DFT results

According to PBE0-D3(BJ), gaseous BCl2(iPr-amd) (iPr-amd: N,N'-diisopropylacetamidinato) has a r(B-Cl) between the central atom and the ligand of 1.826 Å, a smallest B-N interatomic distance, central atom to ligand of 1.570 Å, a longest center-to-ligand B-N distance of 1.573 Å, a q_IAO of the central B of 0.23 e and a Bader charge of the central B atom of 2.13 e.

According to ωB97X-D3(BJ), the transition state for gas-phase ligand exchange between SiHCl3 and BH3 to give SiH2Cl2 and BH2Cl (singlet reaction channel) has a distance between the B and Cl atoms of the bond being made of 1.95 Å and a MBO of the forming B–Cl bond of 0.73.